Computed values

B-on-Si substitution near the interface of HfO2/SiO2 on Si0.75Ge0.25(001) coherently strained to Si, d = 0.0 Å into Si0.75Ge0.25, measured from interface 1 (SiO2 on the upper (001) face of Si0.75Ge0.25)
functional: r2SCAN
remark: one site in one model; the same calculation in HSE06 missed its lab check
0/-1 trap level above the Si0.75Ge0.25 valence band edge: 0.16 eV